Computed values

HSE06-D3(BJ)//r2SCAN+rVV10 predicts that the reaction F* + RuO4 → RuO4F* (bound by one of its O in the place of that F) on a-Si3N4 (F: 4.3 nm⁻², NH: 4.3 nm⁻²) (1.16 nm² cell) (remark: not checked against measurements; its edge-sharing tetrahedra may be unusually reactive; one patch of a glass that a learned potential made; the slab has a lower form) has an adsorbed-product state energy with respect to the isolated reactants of 1.06 eV. r2SCAN meta-GGA gives As on Si's site next to C on O's site in alpha-quartz SiO2 (space group P3221) (charge -1, atom: C with 1 O at 1.44 Å, 1 Si at 1.77 Å and 1 As at 1.79 Å, part of the defect) a ground-state Bader charge of C of -0.90 e. r2SCAN meta-GGA gives the structure with 7 atomic layers of bcc tantalum (110) sandwiched between fcc iridium (111) leads (listed from the bottom up, matched at 6:5:6 surface cells, strained by up to 0.9%, each crystal's close-packed rows turned from the last one's by 19° then 19°, the two leads twinned) (remark: this method missed its lab check; an idealized interface) a work of adhesion Wad at the Ta/upper Ir interface of 5.70 J m-2. B2GP-PLYP-D3(BJ)//ωB97X-D3(BJ) gives the gas-phase dissociative ionization e⁻ + ZrCl4(NMe3) → ZrCl3(NMe3)⁺ + Cl + 2 e⁻ (remark: not checked against measurements) a thermochemical threshold Eth(0 K) of 10.43 eV. RPBE//rev-vdW-DF2 predicts that the step NH3* + F* → NH2* + HF* on Mo(110) with a preadsorbed F coverage of 10.7 nm⁻² (1.12 nm² cell) (remark: not checked against measurements; the layer rearranges into a higher form than its reference, and a lower one may exist; an adsorbed state may be short-lived; the layer has a lower arrangement that the search missed) has a reaction energy for separately adsorbed reactants and products of 0.82 eV. scalar-relativistic LDA predicts that the silicon–selenium neutral-atom pair in isolation (lowest electronic state found, classical scattering by the repulsive part of the potential, by centre-of-mass energy) (remark: not checked against measurements) has a MTCS at 100 eV of 3.39 Å², a MTCS at 300 eV of 1.95 Å², a MTCS at 1000 eV of 0.985 Å² and a MTCS at 3000 eV of 0.456 Å². ωB97M-V//ωB97X-D3(BJ) predicts that gaseous Rh(EtCp)2 (name: bis(ethylcyclopentadienyl)rhodium) (remark: a ground state's spin is unsure) has a Rh(4d) character of the attached electron's orbital at the anion's equilibrium geometry of 52 %, a C(2p) character of the attached electron's orbital at the anion's equilibrium geometry of 47 % and an excess-electron orbital RMS radius (optimised anion) of 2.1 Å. r2SCAN meta-GGA predicts that interstitial H next to interstitial O in β-Ga2O3 (space group C2/m) (in its lowest form at each charge) (remark: not checked against measurements) has a (1+/1-) thermodynamic transition level above the valence band edge of 1.62 eV, a pressure coefficient of ε(+1/-1) − EV of 17 meV/GPa and a shift per unit pressure of the (+1/-1) trap depth measured from the conduction band edge, EC − ET of 28 meV/GPa. HSE06 on r2SCAN geometries predicts that a Zn atom (bonded to 4 O; 3.03 Å from the defect) at an O vacancy holding one H (charge +1; as H on metal; the missing O was bonded to 3 In and 1 Ga; nearest metals In at 1.9 Å, In at 2.5 Å, In at 2.6 Å, Ga at 2.7 Å and Zn at 3.0 Å) in amorphous mixed oxide of indium, gallium and zinc in the atomic proportions 1:2:1 (remark: such values missed their lab check; a learned potential made the glass; includes a lasting rearrangement of the glass) has a QCC C_Q for Zn-67 of 15.3 MHz. PBE0-D3(BJ)/SMD//B3LYP-D4 predicts that the cleavage of the Si-H bond in Si(OH)F2-H by aqueous F⁻ (3 further explicit waters, etchant at 1 mol/L, associative path) (remark: this method missed its lab check) has a ΔG of the reactant complex vs. separated reactants (25 °C) of 11.7 kJ mol⁻¹, a Gibbs free energy change for forming the intermediate adduct from the separated reactants at 25 °C of -9.7 kJ mol⁻¹, a Gibbs energy of the second transition state relative to the separated reactants (Si-O forms, Si-H breaks and 3 H transfers, 25 °C) of 82.7 kJ/mol and a Gibbs free energy of the product complex relative to the separated reactants at 25 °C of -88.4 kJ mol⁻¹. harmonic transition-state theory on optB88-vdW//rev-vdW-DF2 predicts that the reaction TiBr4* + SiCl3* → TiBr3* + SiBrCl3* on Si/Ti-terminated C54-TiSi2(131) (axes a < b < c) (remark: the same calculation in rev-vdW-DF2 missed its lab check on barriers; close to its periodic image, so may depend on the cell's size; further bonds break past the saddle) has a lg(kf/s⁻¹) at 200 °C, site-normalised, unit coverages of -2.7, a lg(kf/s⁻¹) at 300 °C, site-normalised, unit coverages of 0.3, a lg(kf/s⁻¹) at 400 °C, site-normalised, unit coverages of 2.3 and a log10 kb (s⁻¹ per site, unit coverages) at 300 °C of 13.1. r2SCAN meta-GGA gives a Zn atom (bonded to 4 O; 3.47 Å from the defect) at an O vacancy (charge 0; the missing O was bonded to 1 In and 2 Zn; nearest metals In at 1.8 Å, Zn at 1.8 Å, Zn at 2.2 Å, Zn at 2.8 Å and In at 3.4 Å) in amorphous mixed oxide of indium, gallium and zinc in the atomic proportions 1:1:2 (remark: not checked against measurements; a learned potential made the glass; with the core hole its sign may differ) an initial-state Zn 1s core-level shift (CLS) from the mean Zn binding energy in the defect-free film of 0.01 eV and a Zn 1s binding energy shift in the initial-state approximation, relative to the same atom without the defect of 0.05 eV.